Computed values

CuZnCoF₆ in C2/c by r²SCAN+U => √⟨u_a²⟩ of Co at 298 K 0.080 Å, Co rms displacement from equilibrium along b, ⟨u_b²⟩^(1/2), at 298 K 0.081 Å, root mean square atomic displacement (Co, ∥ c, 298 K) 0.103 Å, √⟨u_a²⟩ of F at 298 K 0.101 Å, F rms displacement from equilibrium along b, ⟨u_b²⟩^(1/2), at 298 K 0.104 Å, root mean square atomic displacement (F, ∥ c, 298 K) 0.108 Å
Li₂(BF₄)F in I4₁/amd by r²SCAN => average frequency weighted by the Li partial VDOS 340 cm-1, average frequency weighted by the B partial VDOS 920 cm-1, average frequency weighted by the F partial VDOS 339 cm-1
Zn₃FeCr₈S₁₆ in R3m by r²SCAN => single-axis rms displacement u_rms (Zn, 298 K) 0.088 Å, single-axis rms displacement u_rms (Fe, 298 K) 0.084 Å, single-axis rms displacement u_rms (Cr, 298 K) 0.074 Å, single-axis rms displacement u_rms (S, 298 K) 0.078 Å
AgMgP2O7 in C2, at 600 K by r²SCAN => lattice contribution to the thermal conductivity 1.8 W/mK, κ_L (isotopically pure) 1.8 W/mK, polycrystalline lattice thermal conductivity (100 nm grain size) 1.7 W/mK, thermal diffusivity α (lattice only) 0.58 mm²/s, isochoric volumetric heat capacity 3.15 MJ/(m³ K), anharmonic phonon linewidth as a percentage of phonon frequency (weighted by heat capacity) 6.3
Ca2AlMoO6 in P21/c by r²SCAN+U => single-axis rms displacement u_rms (Ca, 0 K) 0.048 Å, single-axis rms displacement u_rms (Al, 0 K) 0.043 Å, single-axis rms displacement u_rms (Mo, 0 K) 0.030 Å, single-axis rms displacement u_rms (O, 0 K) 0.055 Å
SrBr₂·H₂O in Pnma, electron transport by HSE06 + spin-orbit coupling => largest ratio of power factor to scattering time at room temperature 2.3 ×10¹⁰ W/(m K² s), largest ratio of power factor to scattering time at 600 K 6.4 ×10¹⁰ W/(m K² s), largest ratio of power factor to scattering time at 900 K 13 ×10¹⁰ W/(m K² s)
AgAlTeSe in Cc by r²SCAN and r²SCAN+rVV10 (remark: signs depend on the cell's orientation) => electro-optic coefficient r31 0.92 pm/V, electro-optic coefficient r62 0.40 pm/V, electro-optic coefficient r21 0.25 pm/V, electro-optic coefficient r33 -0.14 pm/V
Ga8As7P in F-43m, electrons by HSE06 + spin-orbit coupling => thermopower S with 1e+18 carriers/cm³ at 600 K -283 μV/K, thermopower S with 1e+19 carriers/cm³ at 600 K -154 μV/K, thermopower S with 1e+20 carriers/cm³ at 600 K -142 μV/K
Ga3AsTeSe2 in Cm, electrons by HSE06 + spin-orbit coupling => thermopower S with 1e+18 carriers/cm³ at room temperature -236 μV/K, thermopower S with 1e+19 carriers/cm³ at room temperature -83 μV/K, thermopower S with 1e+20 carriers/cm³ at room temperature -41 μV/K
In₂AlVO₆ in R3, T/K = 600 by r²SCAN+U => 50% thermal conductivity accumulation frequency at 100 nm grain size 84 cm-1, 90% thermal conductivity accumulation frequency at 100 nm grain size 245 cm-1
Ba4Sn3O10 in I4/mmm, at 300 K by r²SCAN => median v_g (heat carriers, highest-κ direction) 2.4 km s⁻¹, median lifetime of the phonons responsible for heat conduction along the easiest heat-flow direction 7.4 ps
mohite (Cu₂SnS₃) by r²SCAN + spin-orbit coupling (remark: The undoped crystal's own electrons and holes change the coefficient by 10 μV/K or more up to 10¹⁹ per cm³ at 300 K, up to 10²⁰ at 600 K and up to 10²⁰ at 900 K, and the second set's often at heavier doping and lower temperature too. Those values, of which some even have their sign reversed, hang on the gap, and on giving electrons and holes the same relaxation time. r2SCAN usually makes a gap too narrow. HSE06 gives these bands a gap of 0.57 eV) => thermoelectric power of the undoped crystal along its lowest-resistivity direction at room temperature 32 μV/K, thermoelectric power of the undoped crystal along its lowest-resistivity direction at 600 K 38 μV/K, thermoelectric power of the undoped crystal along its lowest-resistivity direction at 900 K 17 μV/K, zero-doping Seebeck coefficient at room temperature in the second most conductive principal direction -81 μV/K, zero-doping Seebeck coefficient at 600 K in the second most conductive principal direction -61 μV/K, zero-doping Seebeck coefficient at 900 K in the second most conductive principal direction -45 μV/K
monoclinic AgSbS₂ in C2/c, holes in the valence band by r²SCAN + spin-orbit coupling => thermopower S with 1e+18 carriers/cm³ at 600 K 741 μV/K, thermopower S with 1e+19 carriers/cm³ at 600 K 543 μV/K, thermopower S with 1e+20 carriers/cm³ at 600 K 346 μV/K, thermopower S with 1e+21 carriers/cm³ at 600 K 159 μV/K
K2NiF4-type Ba₂SnO₄ by r²SCAN => highest polar longitudinal optical phonon frequency 664 cm-1
skutterudite RhSb₃ by r²SCAN => average phonon wavenumber 150 cm-1, Θ_D from the first moment of the phonon DOS 289 K, maximum phonon gap width Δω_max 0 cm-1, phonon zero-point energy E_ZP 28.0 meV/atom, constant-volume specific heat capacity at 298 K 0.203 kJ/(kg K)
RuPSe in P2₁/c by r²SCAN => calculated band gap E_g 0.33 eV